Relaxed structures from a DFT study of Mg on Al's site in InAl3As4 (P-43m)

They can include metastable forms and reference structures, such as a clean host or a free molecule. Learned potentials proposed many of the starting structures, and made any amorphous part.

A periodic cell (Al17As24In6Mg, charge -1), relaxed in r2SCAN:
48
Lattice="-5.7807 -5.7807 5.7807 -5.7807 5.7807 5.7807 -5.7807 0 -11.5614" pbc="T T T"
As -7.288 -1.495 -10.05
Al -8.7 -0.028 -8.634
As -10.072 -1.539 -7.255
As -7.358 1.448 -7.25
Al -8.646 -2.933 -5.779
In -5.805 -0.007 -5.783
Al -8.696 2.847 -5.784
As -9.987 -4.326 -4.308
As -7.288 -1.515 -4.259
As -10.072 1.494 -4.255
Mg -11.567 -2.888 -2.891
Al -5.793 -2.888 -2.872
Al -8.652 0.016 -2.861
Al -2.892 0 -2.889
Al -11.565 2.888 -2.891
As -7.296 -4.284 -1.503
As -9.979 -1.463 -1.465
As -4.28 -1.502 -1.5
As -13.054 1.492 -1.525
As -7.261 1.538 -1.508
As -10.055 4.282 -1.514
Al -8.652 -2.862 0.011
In -17.312 -0.004 0.003
In -11.536 -0.004 -0.006
In -5.788 0.006 0.005
Al -8.678 2.9 -0.006
As -10.043 -4.285 1.488
As -13.053 -1.538 1.473
As -7.279 -1.497 1.536
As -10.065 1.53 1.516
As -4.27 1.496 1.505
As -7.287 4.279 1.5
Al -11.546 -2.89 2.859
Al -5.801 -2.891 2.923
Al -14.427 -0.027 2.854
Al -8.673 0.024 2.891
Al -5.775 2.893 2.873
As -10.07 -1.497 4.246
As -7.301 -4.286 4.294
As -7.28 1.529 4.265
As -4.274 4.264 4.258
Al -8.696 -2.864 5.768
In -11.557 0.007 5.778
In -5.806 -0.004 5.787
Al -8.666 2.901 5.786
As -7.367 -1.462 7.241
As -10.082 1.539 7.29
Al -8.694 0.015 8.641

A periodic cell (Al17As24In6Mg, atomic moments summing to 0.5 μB), relaxed in r2SCAN:
48
Lattice="-5.7807 -5.7807 5.7807 -5.7807 5.7807 5.7807 -5.7807 0 -11.5614" pbc="T T T"
Al -8.701 -0.027 -8.637
As -7.357 1.452 -7.25
Al -8.632 -2.911 -5.792
In -5.798 -0.011 -5.792
Al -8.695 2.849 -5.782
As -9.951 -4.321 -4.304
As -7.272 -1.523 -4.27
As -10.078 1.494 -4.268
Mg -11.583 -2.886 -2.901
Al -8.623 0.028 -2.904
Al -2.889 -0.014 -2.889
Al -11.561 2.893 -2.902
As -7.275 -4.302 -1.51
As -4.281 -1.514 -1.513
As -9.92 -1.442 -1.454
As -13.053 1.5 -1.535
As -7.254 1.53 -1.517
As -10.056 4.278 -1.518
Al -8.629 -2.912 0.01
In -17.323 0.004 0.02
In -11.569 -0.027 -0.029
In -5.78 -0.001 -0.001
Al -8.67 2.893 -0.022
As -10.039 -4.295 1.487
As -13.053 -1.548 1.479
As -7.275 -1.502 1.521
As -1.512 -1.494 1.511
As -10.049 1.508 1.495
As -4.274 1.491 1.507
As -7.286 4.269 1.502
Al -11.531 -2.899 2.861
Al -5.808 -2.904 2.917
Al -14.414 -0.042 2.868
Al -8.671 -0.004 2.885
Al -11.568 2.875 2.894
Al -5.774 2.887 2.882
As -10.066 -1.504 4.247
As -7.306 -4.286 4.298
As -4.299 -1.538 4.297
As -7.295 1.522 4.262
As -4.273 4.269 4.265
Al -8.703 -2.875 5.775
In -11.552 -0.013 5.78
In -5.803 -0.008 5.782
Al -8.674 2.898 5.787
As -7.383 -1.446 7.24
As -10.09 1.538 7.287
Al -8.708 0.027 8.644

A periodic cell (Al35As48In12Mg, charge -1), relaxed in r2SCAN:
96
Lattice="5.7807 11.5614 5.7807 5.7807 5.7807 -11.5614 -5.7807 11.5614 -5.7807" pbc="T T T"
Al 0.002 14.457 -14.45
Al 2.913 23.122 -14.423
As 4.26 13.075 -13.075
As 1.501 15.851 -13.068
Al 2.879 8.692 -11.562
In 0.004 11.57 -11.568
In 5.749 11.557 -11.553
Al 2.881 14.456 -11.57
In -0.035 17.359 -11.574
Al 2.905 20.256 -11.555
In 5.776 23.133 -11.562
As 4.205 10.092 -10.097
As 1.498 13.085 -10.06
As 4.282 15.83 -10.064
As 1.512 18.845 -10.064
As -1.507 15.831 -10.049
As 7.292 18.839 -10.045
As 4.294 21.618 -10.044
Al 0.008 8.664 -8.672
Mg 5.783 8.662 -8.669
Al -2.876 11.548 -8.674
Al 2.874 11.556 -8.699
Al 5.783 14.438 -8.673
Al 0.001 14.454 -8.683
Al 2.888 17.331 -8.681
Al 0.001 20.225 -8.682
Al 5.783 20.23 -8.672
Al 2.893 23.118 -8.671
Al 8.667 23.115 -8.671
As 4.182 7.243 -7.253
As 1.507 10.049 -7.283
As -1.487 13.066 -7.314
As 4.269 13.056 -7.297
As 1.506 15.832 -7.289
As 7.284 15.828 -7.282
As 4.272 18.842 -7.299
As 10.049 18.847 -7.281
As 1.502 21.614 -7.287
As 7.271 21.612 -7.298
As 4.266 24.637 -7.29
As 7.362 10.097 -7.243
Al 2.885 2.885 -5.77
In -0.001 5.784 -5.772
Al 2.871 8.633 -5.767
Al -2.883 8.665 -5.784
In -5.749 11.574 -5.774
In 0.001 11.559 -5.789
In 5.81 11.558 -5.791
Al -2.871 14.415 -5.787
Al 2.893 14.437 -5.787
Al 8.681 14.457 -5.768
In 0.001 17.34 -5.783
In 5.783 17.344 -5.779
Al 2.895 20.225 -5.788
As -1.478 10.032 -4.283
As 4.28 10.049 -4.293
As -4.19 13.02 -4.313
As 1.511 13.06 -4.271
As 7.289 13.076 -4.262
As -1.5 15.835 -4.281
As 4.276 15.826 -4.282
As 10.063 15.85 -4.273
As 1.516 18.842 -4.279
As 7.291 18.839 -4.272
As 4.286 21.61 -4.289
As 1.495 7.273 -4.24
Al 0.001 2.883 -2.878
Al 2.882 5.757 -2.878
Al -0.004 8.655 -2.881
Al -2.87 11.54 -2.92
Al 2.889 11.534 -2.897
Al -0.001 14.445 -2.892
Al 5.769 14.436 -2.885
Al 2.891 17.326 -2.892
Al 8.648 17.315 -2.859
Al 0.022 20.236 -2.894
As 1.501 4.264 -1.483
As 4.271 7.284 -1.513
As 1.501 10.044 -1.498
As -1.512 13.067 -1.512
As 4.254 13.057 -1.513
As 1.5 15.833 -1.498
As 7.254 15.808 -1.493
As 4.272 18.84 -1.516
As -1.489 18.877 -1.512
As 1.516 21.612 -1.513
Al 2.888 8.658 0.006
In -0.001 11.568 -0.004
In 5.778 11.565 -0.004
Al 2.887 14.444 0.006
As 1.513 7.271 1.512
As 4.284 10.049 1.502
As 7.287 13.055 1.515
As 4.276 15.829 1.507
As 1.51 18.851 1.507
Al 2.899 11.548 2.9

A periodic cell (Al35As48In12Mg, atomic moments summing to 0.6 μB), relaxed in r2SCAN:
96
Lattice="5.7807 11.5614 5.7807 5.7807 5.7807 -11.5614 -5.7807 11.5614 -5.7807" pbc="T T T"
Al 0.012 14.468 -14.445
Al 2.923 23.143 -14.416
As 4.272 13.081 -13.065
As 1.512 15.857 -13.062
Al 2.883 8.705 -11.558
In 0.012 11.582 -11.564
Al 2.894 14.47 -11.562
In -0.019 17.366 -11.565
In 5.76 11.573 -11.543
Al 2.917 20.263 -11.55
As 4.212 10.098 -10.089
As 1.502 13.096 -10.056
As 4.292 15.838 -10.056
As 1.52 18.851 -10.06
As -1.504 15.838 -10.04
As 4.302 21.624 -10.041
Al 0.011 8.677 -8.667
Mg 5.784 8.674 -8.663
Al -2.871 11.572 -8.664
Al 2.882 11.579 -8.693
Al 0.012 14.473 -8.674
Al 5.795 14.453 -8.666
Al 2.902 17.348 -8.675
Al 0.014 20.237 -8.678
Al 5.794 20.242 -8.668
Al 2.904 23.13 -8.667
As 1.517 10.058 -7.283
As -1.479 13.082 -7.298
As 4.283 13.065 -7.29
As 1.518 15.844 -7.282
As 7.296 15.838 -7.276
As 4.284 18.855 -7.29
As 10.061 18.858 -7.272
As 1.513 21.623 -7.284
As 7.28 21.622 -7.293
As 4.277 24.647 -7.283
As 4.191 7.239 -7.243
As 7.377 10.094 -7.248
Al 2.892 2.896 -5.768
In 0.006 5.791 -5.77
Al -2.876 8.677 -5.775
Al 2.881 8.654 -5.765
In -5.746 11.586 -5.768
In 0.008 11.573 -5.784
In 5.82 11.563 -5.794
Al -2.863 14.449 -5.776
Al 2.903 14.451 -5.781
Al 8.689 14.468 -5.763
In 0.012 17.356 -5.776
In 5.79 17.354 -5.776
Al 2.906 20.241 -5.781
As -1.466 10.038 -4.277
As 4.291 10.055 -4.289
As -4.177 13.022 -4.313
As 1.52 13.066 -4.272
As 7.298 13.076 -4.267
As -1.487 15.847 -4.269
As 4.285 15.834 -4.278
As 10.072 15.857 -4.268
As 1.527 18.854 -4.275
As 7.295 18.85 -4.27
As 4.292 21.626 -4.279
As 1.501 7.283 -4.245
Al 0.011 2.898 -2.872
Al -2.885 5.787 -2.884
Al 2.894 5.782 -2.875
Al 0.009 8.668 -2.872
Al 2.9 11.548 -2.893
Al -2.855 11.554 -2.906
Al 5.776 14.441 -2.887
Al 0.012 14.455 -2.886
Al 2.9 17.34 -2.886
Al 8.65 17.327 -2.86
Al 0.028 20.246 -2.888
As 1.511 4.28 -1.48
As 4.285 7.296 -1.505
As 1.517 10.05 -1.494
As -1.495 13.073 -1.502
As 4.266 13.065 -1.508
As 1.513 15.839 -1.495
As 7.261 15.812 -1.493
As 4.282 18.849 -1.507
As -1.477 18.885 -1.5
As 1.526 21.619 -1.51
Al 2.904 8.672 0.014
In 0.014 11.575 0.002
In 5.789 11.574 -0.001
Al 2.898 14.454 0.011
In 0.007 17.359 0.005
As 1.521 7.282 1.515
As 4.295 10.062 1.511
As 1.52 13.067 1.519
As 7.291 13.068 1.519
As 4.284 15.837 1.515
As 1.518 18.859 1.511
Al 2.908 11.564 2.906

A periodic cell (Al17As24In6Mg, net moment 1 μB), relaxed in HSE06 with forces of up to 0.10 eV/Å left:
48
Lattice="-5.7807 -5.7807 5.7807 -5.7807 5.7807 5.7807 -5.7807 0 -11.5614" pbc="T T T"
In -5.786 0.004 -11.544
Al -8.699 -0.02 -8.637
As -7.359 1.443 -7.233
Al -8.632 -2.897 -5.795
In -5.794 -0.01 -5.794
Al -8.699 2.846 -5.779
As -9.937 -4.322 -4.309
As -7.263 -1.519 -4.275
As -10.088 1.491 -4.27
Mg -11.604 -2.893 -2.897
Al -8.618 0.035 -2.92
Al -2.888 -0.01 -2.889
Al -11.565 2.891 -2.898
As -7.263 -4.302 -1.507
As -4.278 -1.516 -1.514
As -13.063 1.495 -1.535
As -7.256 1.52 -1.51
As -10.056 4.273 -1.516
As -9.897 -1.44 -1.442
Al -8.619 -2.929 0.023
In -11.588 -0.026 -0.033
In -5.773 -0.001 0
Al -8.665 2.896 -0.022
As -10.049 -4.298 1.492
As -13.06 -1.543 1.477
As -7.276 -1.496 1.518
As -1.518 -1.5 1.515
As -10.043 1.495 1.485
As -4.276 1.498 1.509
As -7.284 4.274 1.499
Al -11.54 -2.898 2.864
Al -5.807 -2.901 2.913
Al -14.41 -0.039 2.882
Al -8.669 -0.004 2.893
Al -11.562 2.873 2.887
Al -5.78 2.894 2.886
As -10.069 -1.509 4.249
As -7.306 -4.281 4.294
As -4.302 -1.533 4.292
As -7.291 1.521 4.261
Al -8.697 -2.869 5.778
In -11.546 -0.015 5.782
In -5.81 -0.007 5.772
Al -8.673 2.893 5.783
As -7.371 -1.446 7.235
As -10.092 1.536 7.283
Al -8.705 0.023 8.631
As -10.05 -1.503 10.051

A periodic cell (Al17As24In6Mg, charge -1), relaxed in HSE06:
48
Lattice="-5.7807 -5.7807 5.7807 -5.7807 5.7807 5.7807 -5.7807 0 -11.5614" pbc="T T T"
As -7.285 -1.489 -10.053
Al -8.701 -0.026 -8.634
As -10.074 -1.537 -7.253
As -7.354 1.444 -7.244
Al -8.646 -2.932 -5.777
In -5.803 -0.011 -5.786
Al -8.696 2.848 -5.783
As -9.992 -4.33 -4.313
As -7.285 -1.509 -4.263
As -10.077 1.49 -4.26
Mg -11.569 -2.889 -2.891
Al -5.794 -2.889 -2.872
Al -8.652 0.018 -2.86
Al -2.893 0.003 -2.889
Al -11.566 2.888 -2.891
As -7.292 -4.288 -1.496
As -9.981 -1.461 -1.463
As -4.282 -1.5 -1.498
As -13.05 1.488 -1.518
As -7.257 1.535 -1.501
As -10.057 4.285 -1.512
Al -8.652 -2.861 0.013
In -17.31 -0.007 0.001
In -11.535 -0.007 -0.008
In -5.787 0.003 0.003
Al -8.678 2.9 -0.005
As -10.049 -4.29 1.483
As -13.05 -1.532 1.47
As -7.275 -1.491 1.533
As -10.071 1.526 1.511
As -4.275 1.492 1.5
As -7.283 4.285 1.497
Al -11.547 -2.89 2.859
Al -5.802 -2.891 2.923
Al -14.427 -0.025 2.854
Al -8.674 0.026 2.892
Al -5.776 2.893 2.873
As -10.071 -1.495 4.248
As -7.297 -4.29 4.301
As -7.276 1.525 4.272
As -4.276 4.266 4.26
Al -8.696 -2.863 5.77
In -11.556 0.004 5.776
In -5.805 -0.007 5.784
Al -8.666 2.901 5.788
As -7.363 -1.456 7.237
As -10.088 1.535 7.285
Al -8.694 0.017 8.641

A periodic cell (Al17As24In6Mg, net moment 1 μB), relaxed in DD-RSH-CAM with forces of up to 0.11 eV/Å left:
48
Lattice="-5.7807 -5.7807 5.7807 -5.7807 5.7807 5.7807 -5.7807 0 -11.5614" pbc="T T T"
In -5.785 0.006 -11.542
Al -8.7 -0.022 -8.637
As -7.36 1.446 -7.237
Al -8.632 -2.897 -5.795
In -5.795 -0.008 -5.796
Al -8.699 2.846 -5.779
As -9.936 -4.319 -4.306
As -7.263 -1.518 -4.275
As -10.087 1.492 -4.269
Mg -11.602 -2.892 -2.897
Al -8.618 0.034 -2.919
Al -2.888 -0.011 -2.889
Al -11.565 2.891 -2.898
As -7.264 -4.302 -1.507
As -4.278 -1.517 -1.516
As -13.063 1.497 -1.535
As -7.256 1.522 -1.511
As -10.055 4.273 -1.517
As -9.897 -1.443 -1.446
Al -8.62 -2.927 0.022
In -11.587 -0.028 -0.035
In -5.774 -0.001 0
Al -8.665 2.896 -0.022
As -10.048 -4.297 1.492
As -13.06 -1.544 1.478
As -7.276 -1.497 1.519
As -1.519 -1.5 1.515
As -10.043 1.496 1.486
As -4.275 1.498 1.509
As -7.285 4.273 1.5
Al -11.539 -2.898 2.863
Al -5.807 -2.9 2.914
Al -14.409 -0.04 2.882
Al -8.669 -0.005 2.893
Al -11.564 2.873 2.888
Al -5.78 2.894 2.885
As -10.068 -1.51 4.248
As -7.307 -4.281 4.295
As -4.301 -1.535 4.292
As -7.291 1.521 4.262
Al -8.698 -2.87 5.777
In -11.546 -0.015 5.782
In -5.81 -0.008 5.774
Al -8.673 2.893 5.783
As -7.373 -1.448 7.238
As -10.092 1.538 7.284
Al -8.706 0.024 8.632
As -10.049 -1.504 10.05

A periodic cell (Al17As24In6Mg, charge -1), relaxed in DD-RSH-CAM:
48
Lattice="-5.7807 -5.7807 5.7807 -5.7807 5.7807 5.7807 -5.7807 0 -11.5614" pbc="T T T"
As -7.288 -1.495 -10.05
Al -8.7 -0.028 -8.634
As -10.072 -1.539 -7.255
As -7.358 1.448 -7.25
Al -8.646 -2.933 -5.779
In -5.805 -0.007 -5.783
Al -8.696 2.847 -5.784
As -9.987 -4.326 -4.308
As -7.288 -1.515 -4.259
As -10.072 1.494 -4.255
Mg -11.567 -2.888 -2.891
Al -5.793 -2.888 -2.872
Al -8.652 0.016 -2.861
Al -2.892 0 -2.889
Al -11.565 2.888 -2.891
As -7.296 -4.284 -1.503
As -9.979 -1.463 -1.465
As -4.28 -1.502 -1.5
As -13.054 1.492 -1.525
As -7.261 1.538 -1.508
As -10.055 4.282 -1.514
Al -8.652 -2.862 0.011
In -17.312 -0.004 0.003
In -11.536 -0.004 -0.006
In -5.788 0.006 0.005
Al -8.678 2.9 -0.006
As -10.043 -4.285 1.488
As -13.053 -1.538 1.473
As -7.279 -1.497 1.536
As -10.065 1.53 1.516
As -4.27 1.496 1.505
As -7.287 4.279 1.5
Al -11.546 -2.89 2.859
Al -5.801 -2.891 2.923
Al -14.427 -0.027 2.854
Al -8.673 0.024 2.891
Al -5.775 2.893 2.873
As -10.07 -1.497 4.246
As -7.301 -4.286 4.294
As -7.28 1.529 4.265
As -4.274 4.264 4.258
Al -8.696 -2.864 5.768
In -11.557 0.007 5.778
In -5.806 -0.004 5.787
Al -8.666 2.901 5.786
As -7.367 -1.462 7.241
As -10.082 1.539 7.29
Al -8.694 0.015 8.641
